Formula & Space group & Method & Result & experiment \\
\hline
BeSi2B2 & Pnma & r2SCAN & formation energy per atom 0.1 eV/atom & - \\
Li3AlAs2 & I-42d & r2SCAN & density 3.09 g/cm³; cohesion energy 3.16 eV/atom & Li3AlAs2 (orthorhombic CaF2 superstructure, Ibca): density 2.99 g/cm³ (pycnometry) \\